| crystal | symmetry | case | theory | remark | CBM depth below vacuum [eV] | observed |
|---|---|---|---|---|---|---|
| A-type Y2O3 | - | (0001) surface, 5.9 Å thick film | HSE06@PBE | - | 2.05 | Y2O3 (Ia-3): electron affinity 1.84 eV |
| HfO2 | Pca21 | (100) surface, 10.5 Å film | PBE | - | 2.81 | HfO2 (phase not stated): electron affinity 2.7 eV |
| ZrNBr | - | P at the N position in a sheet, 1 in every 8 substituted | HSE06@PBE | doubtful | 4.09 | - |
| Cd2MgTe3 | P3m1, No. 156 | (11-20) surface, 7.0 Å thick film | r2SCAN+D4 | - | 3.53 | - |
| SnSiO4 | Cmmm | (010) surface, 12.9 Å film | MS2 | - | 5.66 | - |
| ordered WS0.5Se1.5 | P2/m, No. 10 | ultrathin sheet, number of layers: 1 | PBE+D3(BJ) | doubtful | 3.37 | - |
| ordered In0.5Ga0.5Se | R3m, No. 160 | ultrathin sheet, 3 layers thick | PBE+D3(BJ) | doubtful | 4.91 | - |
| ordered Hf0.5Ti0.5O2 | P2/c, No. 13 | (001) surface, 5.1 Å thick film | revPBE | - | 3.17 | - |
| 1T-HfS2 | P-3m1 | sheet, 4 layers | PBE+D3(BJ) | - | 5.22 | - |
| Ge2CO2 | I-4m2, No. 119 | ultrathin sheet, 4 layers thick | LAK | - | 5.81 | - |
| MoW2S3Se3 | - | ultrathin sheet | PBE | doubtful | 3.54 | - |
| GeSi3 | C2/m | (100) surface, 18.9 Å film, hydrogen-capped | r2SCAN | - | 3.79 | - |
| BiSbSeTe2 | C2/m, No. 12 | ultrathin sheet, 2 layers thick | PBE+D3(BJ) | - | 4.47 | - |
| SnSiS2Se2 | - | ultrathin sheet | PBEsol | doubtful | 5.86 | - |
| Pb4CdTe5 | I4/m | (110) surface, 7.1 Å film | r2SCAN | - | 3.35 | - |
| Na4H3F | P4/mmm, No. 123 | (110) surface, 9.5 Å thick film | PBE | - | 0.58 | - |
| SnSi3 | Pmn21 | (100) surface, 8.1 Å film, hydrogen-capped | BLYP | - | 3.21 | - |
| GaInO3 | R-3, No. 148 | (0001) surface, 9.4 Å thick film | PBE+D3(BJ) | - | 4.53 | - |
| orthorhombic MgGeN2 | Pna21 | (100) surface, 13.8 Å film | r2SCAN+D3(BJ)-ATM | - | 3.17 | - |
| chalcopyrite GaCuSe2 | - | (110) surface, 9.9 Å thick film | PBEsol | - | 4.17 | GaCuSe2 (I-42d): electron affinity 4 eV |
| KSbS2 | C2/c | (001) surface, 11.9 Å film | PBE | - | 3.31 | - |
| brookite TiO2 | Pbca, No. 61 | (010) surface, 13.8 Å thick film | AM05 | - | 5.37 | TiO2 (rutile, P42/mnm): electron affinity 4 eV (single crystal, vacuum-reduced n-type, derived using Au work function 4.9 eV, Au Schottky barrier height) |
| ordered Mg2Si0.5Ge0.5 | R-3m, No. 166 | (11-20) surface, 4.5 Å thick film | PBEsol | - | 3.41 | - |
| SnPbSSe | R3m, No. 160 | (11-20) surface, 8.4 Å thick film | PBEsol | - | 3.61 | - |
| InSc2YN4 | I-4m2, No. 119 | (100) surface, 11.6 Å thick film | HSE06 | - | 2.22 | - |
| TiAsI | P3m1, No. 156 | ultrathin sheet, number of layers: 1 | LDA+SOC | doubtful | 4.97 | - |
| ordered PbS0.5Se0.5 | R3m, No. 160 | (11-20) surface, 6.3 Å thick film | HSE06@PBE | - | 3.87 | - |
| InN | F-43m, No. 216 | (110) surface, 7.1 Å thick film | WC | - | 4.72 | InN (P63mc): electron affinity 5.8 eV (approximate value) |
| MgCd2Zn2Te5 | R3m | (11-20) surface, 4.5 Å film | HSE06 | - | 2.93 | - |
| GaSe | - | ultrathin sheet | PBE+D3(BJ) | - | 3.64 | - |
| chalcopyrite MgSiN2 | - | (110) surface, 9.8 Å thick film | r2SCAN | - | 2.40 | - |
| PtS2 | P-3m1, No. 164 | ultrathin sheet, 3 layers thick | HSE03 | - | 4.83 | - |